DFT results

According to PBEsol on r²SCAN geometries, one impact of a neutral 25 eV H atom on bare Si(100), with buckled dimers (p(2×2)) (incident along the normal, on a line that passes 1.79 Å from Si at the top and 0.84 Å from Si 1.4 Å below the top, slab at 0 K) (remark: not checked against measurements; the pseudopotentials make the closest collision's repulsion too low; a longer run might end differently; one trajectory, not a mean; too near zero to tell its sign) has a net energy change of the relaxed slab plus any departed species at rest, relative to the pristine slab and the free projectile of 0.17 eV.

At the PBEsol on r²SCAN geometries level, one impact of a neutral 25 eV Ar atom on initially bare TiN(100), after adding 8.4 Cl per nm² (incident along the normal, on a line that passes 1.36 Å from Cl 2.2 Å above the top and 1.01 Å from N 0.3 Å below the top, slab at 0 K) (remark: not checked against measurements; one trajectory, not a mean) shows a net energy change of the relaxed slab plus any departed species at rest, relative to the pristine slab and the free projectile of 0.77 eV.

According to PBEsol on r²SCAN geometries, one impact of a neutral 5 eV O atom on amorphous SiO2 with 1.4 free OH per nm² (incident along the normal, on a line that passes 0.34 Å from O 0.6 Å below the top and 1.46 Å from Si 1.2 Å below the top, slab at 0 K) (remark: not checked against measurements; one trajectory, not a mean; a learned potential made the glass) has an irreversible energy change: relaxed slab with the O and all ejecta at rest, over the untouched slab and the free projectile of -2.89 eV.

According to PBEsol on r²SCAN geometries, one impact of a neutral 75 eV Ar atom on surface-fluorinated monoclinic HfO₂(-111) (F areal density 18.3 nm⁻²) (incident normally, aim point 0.1 Å from the uppermost atom, F, path passing F 1.8 Å above the top at 0.08 Å and Hf at the top at 0.69 Å, slab at 0 K) (remark: not checked against measurements; one trajectory, not a mean) has a net energy change of the relaxed slab plus any departed species at rest, relative to the pristine slab and the free projectile of 8.19 eV.

At the RPBE on r²SCAN geometries level, one impact of a neutral 50 eV Ar atom on uncovered Mo(110) substrate (0° incidence, aimed 0.1 Å from the midpoint of the widest opening between the uppermost atoms, line of flight 1.56 Å from a top-layer Mo atom and 1.72 Å from a second top-layer Mo atom, T_slab = 0 K) (remark: not checked against measurements; a longer run might end differently; one trajectory, not a mean) shows a net energy change of the relaxed slab plus any departed species at rest, relative to the pristine slab and the free projectile of 2.77 eV.

According to r²SCAN+rVV10 on r²SCAN geometries, one impact of a neutral 25 eV He atom on rearranged form of amorphous Si3N4 with F and NH (incident along the normal, aimed at a point 0.1 Å from the highest Si atom, on a line that passes 0.69 Å from F 0.6 Å above the top and 0.10 Å from Si 0.8 Å below the top, slab at 0 K) (remark: not checked against measurements; one trajectory, not a mean; a learned potential made the glass) has a net energy change of the relaxed slab plus any departed species at rest, relative to the pristine slab and the free projectile of 2.68 eV.

At the RPBE on r²SCAN geometries level, one impact of a neutral 75 eV Ar atom on uncovered Cu(111) substrate (launched straight down at a 0 K slab, toward a spot 0.1 Å from the highest Cu atom, on a line 0.10 Å from a top Cu and 1.36 Å from another Cu 2.1 Å below the top) (remark: not checked against measurements; the pseudopotentials make the closest collision's repulsion too high; one trajectory, not a mean) shows a net energy change of the relaxed slab plus any departed species at rest, relative to the pristine slab and the free projectile of 1.35 eV.

According to RPBE on r²SCAN geometries, one impact of a neutral 35 eV Ar atom on amorphous Al₂O₃ bearing F, in a rearranged configuration (normal-incidence trajectory, lateral offset 1.32 Å from F (0.7 Å above top) and 1.45 Å from Al (0.5 Å below top), T = 0 K) (remark: not checked against measurements; one trajectory, not a mean; a learned potential made the glass) has a net energy change of the relaxed slab plus any departed species at rest, relative to the pristine slab and the free projectile of 0.66 eV.

According to RPBE on r²SCAN geometries, one impact of a neutral 15 eV He atom on uncovered W(100) substrate (incidence along the surface normal, lateral distance 1.21 Å to one W at the top and 1.58 Å to another W at the top, slab temperature 0 K) (remark: not checked against measurements; one trajectory, not a mean; too near zero to tell its sign) has a net energy change of the relaxed slab plus any departed species at rest, relative to the pristine slab and the free projectile of -0.10 eV.

According to RPBE on r²SCAN geometries, one impact of a neutral 50 eV Ar atom on AlN(0001), with NH2 on three in four of the top Al atoms and NH3 on the rest (incident along the normal, on a line that passes 0.88 Å from H 0.5 Å above the top and 0.77 Å from H 0.3 Å above the top, slab at 0 K) (remark: not checked against measurements; a longer run might end differently; one trajectory, not a mean) has a net energy change of the relaxed slab plus any departed species at rest, relative to the pristine slab and the free projectile of 7.21 eV.